Task: estimate the r2SCAN result for MgRh6SiAs3 in P-6m2.
Answer: 4d orbital population per Rh atom (occupied states) 8.3, mean energy of the filled rhodium 4d states measured from the Fermi level -2.99 eV, 3p orbital population per Si atom (occupied states) 2.7, mean energy of the filled silicon 3p states measured from the Fermi level -4.80 eV, 4s orbital population per As atom (occupied states) 1.6 and mean energy of the filled arsenic 4s states measured from the Fermi level -12.38 eV

Q: What does r2SCAN give for sodium strontium rhenium nitride (NaSr2ReN4) in P2_1/m?
A: The energy spacing of the two uppermost valence bands is 0.22 eV.

Task: estimate the HSE06 result for potassium europium vanadium selenide (KEuVSe4) in P2_1/m.
Answer: theoretical minimum direct band gap 1.10 eV

Task: estimate the r2SCAN+U shifted to the HSE06 gap result for cesium potassium vanadium fluoride (Cs2KVF6) in R-3m.
Answer: photon energy at which the direct absorption coefficient reaches 10 μm⁻¹ 7.52 eV, coefficient of direct absorption for 589 nm light 0.00 per μm and limiting efficiency of a 0.5-micrometre-thick solar cell based on the direct absorption spectrum 0.1 %

Task: estimate the r2SCAN result for rubidium titanium fluoride (Rb3TiF7) in P4/mbm.
Answer: electron effective mass along c 33 m0

Task: estimate the r2SCAN shifted to the HSE06 gap result for sodium neptunium oxide (Na4NpO4) in C2/m.
Answer: static refractive index n(0) 1.76, ion-clamped dielectric constant 3.11, refractive index at 589 nm 1.86, optical birefringence (λ → ∞) 0.117, birefringence Δn at 589 nm 0.183 and photon energy at which the direct absorption coefficient reaches 1 μm⁻¹ 2.18 eV

Task: estimate the r2SCAN+rVV10 result for AlAsS4 in I222.
Answer: electron effective mass along c 0.72 m0, electron effective mass along the b axis 0.96 m0 and effective mass of electrons along the crystallographic a axis 1.9 m0

Task: estimate the r2SCAN result for barium platinum tin silicide (BaPtSnSi2) in I4mm.
Answer: Bader partial charge averaged over Ba sites 1.25 e, Bader partial charge averaged over Pt sites -1.47 e, Bader partial charge averaged over Sn sites -0.09 e and Bader partial charge averaged over Si sites 0.15 e